DFT results

1. tetragonal MgLaYO4 [#107], at 4 GPa: MS2 mean atomic volume 12.4 A^3/atom
2. ZrSnS3Se [P3m1]: PBE+D3(BJ) mean atomic volume 22.8 A^3/atom